Simulation summary

A (100)-oriented surface of tetragonal Au2SrAs2 in P4/nmm (d_slab = 6.8 Å) was studied in revPBE+D3(BJ), where its density of states N(E) averaged over approximately E_F ± 0.2 eV equals 0.350 states/eV per atom.

A (010)-oriented surface of monoclinic Os2P2NCl in Pc (d_slab = 16.8 Å) was studied in DFT (LDA), where its work function Φ equals 5.41 eV.

Within revTPSS, a neutral Sn vacancy defect (VSn) (site 3 of 3) in orthorhombic Sn3HfO8 in Pmmm (24-atom host supercell) (remark: doubtful: the moment doesn't fit the electron count, so bands are partly filled on this k-mesh) is found to have a cell spin magnetic moment of 2.78 μB and a highest spin moment of any atom of 0.434 μB.

monoclinic AlYSc2Si4O14 in C2 was studied in DFT-r2SCAN (remark: doubtful), where its hole effective mass (harmonic mean over directions) equals 2.831 m0.